Simulation summary

Calculations on NbNi7 (P-6m2, no. 187) with PBEsol (remark: without LO-TO splitting) yield a highest Γ-point phonon frequency of 290 1/cm.
Calculations on Ge6H14O5 (C2, no. 5) (at 3 GPa) with optB88-vdW (remark: doubtful) yield a reciprocal of the direction-averaged inverse hole effective mass of 1.728 m0.
Calculations on CGe3Pb4 (P3m1, no. 156) with r2SCAN yield a DOS within ~0.2 eV of EF of 0.265 states/eV per atom, a modulus of rigidity (Hill average) of 13.32 GPa, a polycrystalline Young's modulus (Hill) of 35.65 GPa, a c11 of 66.94 GPa, a c12 of 31.39 GPa and a c13 of 17.97 GPa.
With PBEsol, we obtain for B3Nb2Zr2 (C2/m, no. 12) a calculated band gap Eg of 0.0 eV.